The fluorine-iron pair (F_N–Fe_Ga) in wurtzite gallium nitride [P63mc, hexagonal] (charge +2, spin 5/2, about Cs symmetry, nucleus: N with 1 Fe at 1.91 Å and 3 Ga at 1.95 to 1.97 Å, 1.91 Å from the atom with the most spin, mean of 2 alike) was studied in DD-PBE0 on HSE06 geometries, where its ¹⁴N isotropic hyperfine coupling constant equals 4.10 MHz, its ¹⁴N dipolar HFCC A_dip (A∥ = A_iso + 2A_dip) equals 1.01 MHz, its ¹⁴N quadrupole coupling constant e²qQ/h equals -0.68 MHz and its Voronoi spin population of the atom equals 0.208 electrons.
The hafnium-zirconium pair (Hf_Al–Zr_Al) in wurtzite aluminum nitride (charge +1, spin 1/2, about C1 symmetry, nucleus: N with 3 Al at 1.87 to 1.89 Å and 1 Zr at 2.10 Å, 2.1 Å from the atom with the most spin) was studied in DD-PBE0 on HSE06 geometries, where its ¹⁴N isotropic hyperfine coupling constant equals 8.54 MHz, its ¹⁴N dipolar HFCC A_dip (A∥ = A_iso + 2A_dip) equals 1.88 MHz, its ¹⁴N quadrupole coupling constant e²qQ/h equals -0.99 MHz and its Voronoi spin population of the atom equals 0.037 electrons.
Within hybrid DFT (HSE06), Bi on Si's site in Si2N2O [Cmc21] (charge 0, spin 1/2, about C1 symmetry, nucleus: N with 2 Si at 1.69 to 1.70 Å and 1 Bi at 2.12 Å, 3.46 Å from the atom with the most spin) is found to have a ¹⁴N isotropic hyperfine coupling constant of 22.5 MHz, a ¹⁴N dipolar HFCC A_dip (A∥ = A_iso + 2A_dip) of 3.69 MHz, a ¹⁴N quadrupole coupling constant e²qQ/h of -2.71 MHz, an electric field gradient asymmetry parameter of 0.53, a Voronoi spin population of the atom of 0.066 electrons and a local s-channel spin population (PAW-sphere projection) of 0.008 electrons.
Within DD-PBE0 on HSE06 geometries, O on N's site next to a vacancy of B in BN [F-43m] (charge +1, spin 3/2, about C3v symmetry, nucleus: N with 4 B at 1.57 Å, 2.41 Å from the atom with the most spin, mean of 3 alike) (remark: a state with opposed spins is lower; not HSE06's ground state) is found to have a ¹⁴N isotropic hyperfine coupling constant of 2.76 MHz, a ¹⁴N dipolar HFCC A_dip (A∥ = A_iso + 2A_dip) of 1.25 MHz, a ¹⁴N quadrupole coupling constant e²qQ/h of 0.43 MHz and a Voronoi spin population of the atom of 0.057 electrons.
B on Si's site next to Mg on Si's site in β-Si3N4 [P63/m] (charge 0, spin 1/2, about C1 symmetry, nucleus: N with 2 Si at 1.63 to 1.66 Å and 1 Mg at 1.95 Å, 2.63 Å from the atom with the most spin) was studied in DD-PBE0 on HSE06 geometries, where its ¹⁴N isotropic hyperfine coupling constant equals 4.74 MHz, its ¹⁴N dipolar HFCC A_dip (A∥ = A_iso + 2A_dip) equals 2.44 MHz, its ¹⁴N quadrupole coupling constant e²qQ/h equals 1.36 MHz and its Voronoi spin population of the atom equals 0.043 electrons.
N on O's site next to Zr on Hf's site in monoclinic HfO2 [P21/c] (charge 0, spin 1/2, on the O site with 3 Hf at a mean 2.08 Å, about C1 symmetry, nucleus: N with 2 Hf at 2.10 to 2.11 Å and 1 Zr at 2.19 Å, part of the defect and with the most spin) was studied in PBEsol on HSE06 geometries (remark: this charge is never the stable one), where its ¹⁴N isotropic hyperfine coupling constant equals 12.8 MHz, its ¹⁴N dipolar HFCC A_dip (A∥ = A_iso + 2A_dip) equals 32.1 MHz, its ¹⁴N quadrupole coupling constant e²qQ/h equals 6.17 MHz and its Voronoi spin population of the atom equals 0.753 electrons.